When an O atom (bonded to 2 In and 1 Zn at 1.92 to 2.09 Å) in amorphous InZnO_x (In/Zn = 2/1) (defect-free, quenched sample 4) is calculated with HSE06 on r²SCAN geometries (remark: such values missed their lab check; a learned potential made the glass), the quadrupole coupling C_Q of ¹⁷O is 5.56 MHz.
We ran HSE06 on r²SCAN geometries on an O atom (neighbours Ga at 1.89 Å (which has 3 O), Zn at 1.91 Å (4 O), Zn at 2.01 Å (4 O); 3.41 Å from the defect) at an O vacancy holding one H (charge -1; as H on metal; the missing O was bonded to 1 Ga and 3 Zn; nearest metals Ga at 1.7 Å, Zn at 1.9 Å, Zn at 2.1 Å, Zn at 2.3 Å and Ga at 3.5 Å) in amorphous GaZnO_x (Ga/Zn = 1/2) (remark: such values missed their lab check; a learned potential made the glass; metals trap two of the electrons, and in HSE06 such forms are almost never as stable as charge +1) and found that its quadrupole coupling C_Q of ¹⁷O is 4.54 MHz and its field-gradient asymmetry η is 0.73.
When an O atom (bonded to 4 In; 3.26 Å from the defect) at interstitial H (charge +1; as a hydroxyl; nearest metals In at 2.5 Å, In at 2.6 Å, In at 2.6 Å, In at 2.8 Å and In at 3.1 Å) in amorphous In-Ga-Zn oxide (In:Ga:Zn = 10:1:1) is calculated with LAK on r²SCAN geometries (remark: such values missed their lab check; a learned potential made the glass; includes a lasting rearrangement of the glass), the quadrupole coupling C_Q of ¹⁷O is 3.86 MHz.
When an O atom (bonded to 2 Ga and 1 Zn at 1.84 to 1.96 Å) in amorphous GaZnO_x (Ga/Zn = 5/1) (defect-free, quenched sample 6) is calculated with DFT-r2SCAN (remark: such values missed their lab check; a learned potential made the glass), the quadrupole coupling C_Q of ¹⁷O is 3.77 MHz and the field-gradient asymmetry η is 0.49.
We ran DFT-r2SCAN on an O atom (bonded to 2 Ga and 1 Zn; 2.79 Å from the defect) at an O vacancy holding one H (charge -1; as H on metal; the missing O was bonded to 2 Ga and 2 Zn; nearest metals Ga at 1.6 Å, Ga at 2.1 Å, Zn at 2.4 Å, Zn at 3.3 Å and Zn at 3.4 Å) in amorphous GaZnO_x (Ga/Zn = 2/1) (remark: such values missed their lab check; a learned potential made the glass; metals trap two of the electrons; includes a lasting rearrangement of the glass) and found that its quadrupole coupling C_Q of ¹⁷O is 4.93 MHz and its field-gradient asymmetry η is 0.87.
When an O atom (bonded to 3 In and 1 Ga; 2.60 Å from the defect) at an O vacancy holding one H (charge +1; as H on metal; the missing O was bonded to 1 In, 2 Ga and 1 Zn; nearest metals Ga at 1.8 Å, In at 2.0 Å, Ga at 2.6 Å, Zn at 3.1 Å and Ga at 3.2 Å) in a-InGaZnO (In:Ga:Zn = 3:2:1) is calculated with HSE06 on r²SCAN geometries (remark: such values missed their lab check; a learned potential made the glass), the quadrupole coupling C_Q of ¹⁷O is 1.63 MHz.
We ran DFT-r2SCAN on an O atom (bonded to 1 In and 2 Ga; to 1 In and 3 Ga without the defect; 3.92 Å from the defect) at an O vacancy with one H 2.6 Å away (charge -1; as H on metal; the missing O was bonded to 2 In and 1 Ga; the metals nearest to the vacant site are In at 1.4 Å, In at 1.9 Å, Ga at 2.2 Å, In at 3.4 Å and In at 3.4 Å) in amorphous InGaO_x (In/Ga = 2/1) (remark: such values missed their lab check; a learned potential made the glass; metals trap two of the electrons, and in HSE06 such forms are almost never as stable as charge +1; the sign means little, as η is near 1) and found that its quadrupole coupling C_Q of ¹⁷O is 3.19 MHz and its field-gradient asymmetry η is 0.99.
When an O atom (bonded to 3 Ga; 2.75 Å from the defect) at interstitial H (charge -1; as H on metal; nearest metals Ga at 1.5 Å, Ga at 2.4 Å, Ga at 2.8 Å, Ga at 3.1 Å and Ga at 3.3 Å) in amorphous In-Ga-Zn oxide (In:Ga:Zn = 2:3:1) is calculated with DFT-r2SCAN (remark: such values missed their lab check; a learned potential made the glass; usually not the lowest form at this charge; includes a lasting rearrangement of the glass), the quadrupole coupling C_Q of ¹⁷O is 4.50 MHz and the field-gradient asymmetry η is 0.79.
We ran HSE06 on r²SCAN geometries on an O atom (bonded to 2 In and 2 Zn at 2.04 to 2.28 Å) in amorphous InZnO_x (In/Zn = 1/2) (defect-free, quenched sample 5) (remark: such values missed their lab check; a learned potential made the glass) and found that its quadrupole coupling C_Q of ¹⁷O is -2.97 MHz.
When an O atom (bonded to 2 In and 1 Ga; 2.55 Å from the defect) at interstitial H (charge -1; as H on metal; nearest metals Ga at 1.6 Å, In at 2.5 Å, Ga at 2.7 Å, Ga at 2.8 Å and In at 3.5 Å) in amorphous In-Ga oxide (In:Ga = 1:2) is calculated with LAK on r²SCAN geometries (remark: such values missed their lab check; a learned potential made the glass; usually not the lowest form at this charge; includes a lasting rearrangement of the glass), the quadrupole coupling C_Q of ¹⁷O is 3.77 MHz.
We ran DFT-r2SCAN on an O atom (bonded to 3 Ga; 2.90 Å from the defect) at interstitial H (charge -1; as a hydroxyl; nearest metals Ga at 2.4 Å, Ga at 2.5 Å, Ga at 2.6 Å, Ga at 3.0 Å and In at 3.1 Å) in a-InGaZnO (In:Ga:Zn = 1:4:1) (remark: such values missed their lab check; a learned potential made the glass; metals trap two of the electrons, and in HSE06 such forms are almost never as stable as charge +1) and found that its quadrupole coupling C_Q of ¹⁷O is 4.97 MHz and its field-gradient asymmetry η is 0.48.
We ran HSE06 on r²SCAN geometries on an O atom (bonded to 4 In at 2.10 to 2.35 Å) in amorphous form of In2O3 (defect-free, quenched sample 7) (remark: such values missed their lab check; a learned potential made the glass) and found that its quadrupole coupling C_Q of ¹⁷O is 2.39 MHz.
We ran HSE06 on r²SCAN geometries on an O atom (bonded to 4 Zn; 3.45 Å from the defect) at an O vacancy (charge +2; the missing O was bonded to 1 In and 3 Zn; nearest metals Zn at 2.0 Å, Zn at 2.2 Å, Zn at 2.5 Å, In at 2.6 Å and In at 3.3 Å) in amorphous InZnO_x (In/Zn = 1/5) (remark: such values missed their lab check; a learned potential made the glass) and found that its quadrupole coupling C_Q of ¹⁷O is -1.35 MHz.
When an O atom (bonded to 4 In; 3.28 Å from the defect) at an O vacancy (charge 0; the missing O was bonded to 3 In and 1 Ga; nearest metals Ga at 1.6 Å, In at 2.1 Å, In at 2.3 Å, In at 2.6 Å and In at 3.2 Å) in amorphous InGaO_x (In/Ga = 1/1) is calculated with DFT-r2SCAN (remark: such values missed their lab check; a learned potential made the glass; the sign means little, as η is near 1), the quadrupole coupling C_Q of ¹⁷O is 2.89 MHz and the field-gradient asymmetry η is 0.99.
When an O atom (bonded to 2 In and 2 Zn; 3.54 Å from the defect) at an O vacancy with one H 2.0 Å away (charge -1; as H on metal; the missing O was bonded to 1 In and 3 Zn; the metals nearest to the vacant site are In at 1.6 Å, Zn at 1.9 Å, Zn at 2.1 Å, Zn at 2.6 Å and Zn at 3.3 Å) in amorphous InZnO_x (In/Zn = 1/1) is calculated with LAK on r²SCAN geometries (remark: such values missed their lab check; a learned potential made the glass; it may ionize in a larger cell; metals trap two of the electrons, and in HSE06 such forms are almost never as stable as charge +1; the sign means little, as η is near 1), the quadrupole coupling C_Q of ¹⁷O is 1.63 MHz.
We ran LAK on r²SCAN geometries on an O atom (bonded to 2 In, 1 Ga and 1 Zn; 3.11 Å from the defect) at an O vacancy (charge 0; the missing O was bonded to 2 In and 2 Zn; nearest metals Zn at 1.4 Å, Zn at 1.5 Å, In at 2.4 Å, In at 2.6 Å and Zn at 3.6 Å) in a-InGaZnO (In:Ga:Zn = 3:1:1) (remark: such values missed their lab check; a learned potential made the glass) and found that its quadrupole coupling C_Q of ¹⁷O is 2.67 MHz.
When an O atom (bonded to 2 In and 1 Ga; 4.00 Å from the defect) at interstitial H (charge +1; as a hydroxyl; nearest metals Ga at 2.2 Å, In at 2.6 Å, In at 2.6 Å, In at 2.7 Å and In at 2.7 Å) in amorphous In-Ga oxide (In:Ga = 3:1) is calculated with LAK on r²SCAN geometries (remark: such values missed their lab check; a learned potential made the glass), the quadrupole coupling C_Q of ¹⁷O is 4.62 MHz.
We ran DFT-r2SCAN on an O atom (bonded to 4 Ga; 2.57 Å from the defect) at interstitial H (charge -1; as H on metal; nearest metals Ga at 1.6 Å, Ga at 2.8 Å, Ga at 2.9 Å, Ga at 3.0 Å and Ga at 3.2 Å) in amorphous form of Ga2O3 (remark: such values missed their lab check; a learned potential made the glass; usually not the lowest form at this charge) and found that its quadrupole coupling C_Q of ¹⁷O is 3.25 MHz and its field-gradient asymmetry η is 0.20.
When an O atom (bonded to 3 Ga; 2.74 Å from the defect) at an O vacancy holding two H (charge 0; as two H on metals; the missing O was bonded to 2 Ga and 1 Zn; nearest metals Ga at 1.8 Å, Zn at 2.0 Å, Ga at 2.8 Å, Zn at 3.2 Å and Zn at 3.3 Å) in amorphous GaZnO_x (Ga/Zn = 1/5) is calculated with HSE06 on r²SCAN geometries (remark: such values missed their lab check; a learned potential made the glass; includes a lasting rearrangement of the glass), the quadrupole coupling C_Q of ¹⁷O is 5.23 MHz.
When an O atom (bonded to 2 Ga and 1 Zn; 3.53 Å from the defect) at an O vacancy holding one H (charge -1; as H on metal; the missing O was bonded to 2 In and 2 Zn; nearest metals Zn at 1.8 Å, Zn at 1.9 Å, In at 2.4 Å, In at 3.1 Å and Zn at 3.5 Å) in a-InGaZnO (In:Ga:Zn = 2:1:3) is calculated with DFT-r2SCAN (remark: such values missed their lab check; a learned potential made the glass; the structure isn't a minimum in HSE06; it may ionize in a larger cell; metals trap two of the electrons, and in HSE06 such forms are almost never as stable as charge +1), the quadrupole coupling C_Q of ¹⁷O is -4.02 MHz and the field-gradient asymmetry η is 0.73.
We ran DFT-r2SCAN on an O atom (bonded to 3 In and 1 Zn; 3.01 Å from the defect) at an O vacancy (charge 0; the missing O was bonded to 4 In; nearest metals In at 1.9 Å, In at 2.3 Å, In at 2.5 Å, In at 2.7 Å and Zn at 3.1 Å) in amorphous InZnO_x (In/Zn = 5/1) (remark: such values missed their lab check; a learned potential made the glass; it may ionize in a larger cell) and found that its quadrupole coupling C_Q of ¹⁷O is 4.79 MHz and its field-gradient asymmetry η is 0.15.
When an O atom (bonded to 2 In and 1 Zn; to 3 In without the defect; 2.07 Å from the defect) at an O vacancy (charge +2; the missing O was bonded to 2 In, 1 Ga and 1 Zn; nearest metals Zn at 2.3 Å, Ga at 2.3 Å, In at 2.4 Å, In at 2.4 Å and Zn at 3.7 Å) in amorphous InGaZnO4 (cooled at 3 K/ps) is calculated with DFT-r2SCAN (remark: such values missed their lab check; a learned potential made the glass), the quadrupole coupling C_Q of ¹⁷O is 4.74 MHz and the field-gradient asymmetry η is 0.42.
We ran LAK on r²SCAN geometries on an O atom (bonded to 3 Ga; 2.50 Å from the defect) at an O vacancy (charge 0; the missing O was bonded to 4 Ga; nearest metals Ga at 1.9 Å, Ga at 1.9 Å, Ga at 2.4 Å, Ga at 2.8 Å and Ga at 3.1 Å) in amorphous In-Ga oxide (In:Ga = 1:5) (remark: such values missed their lab check; a learned potential made the glass; includes a lasting rearrangement of the glass) and found that its quadrupole coupling C_Q of ¹⁷O is 4.86 MHz.
When an O atom (bonded to 3 In and 1 Zn at 1.96 to 2.25 Å) in amorphous In-Ga-Zn oxide (In:Ga:Zn = 1:1:2) (defect-free, quenched sample 8) is calculated with HSE06 on r²SCAN geometries (remark: such values missed their lab check; a learned potential made the glass; the sign means little, as η is near 1), the quadrupole coupling C_Q of ¹⁷O is -1.43 MHz.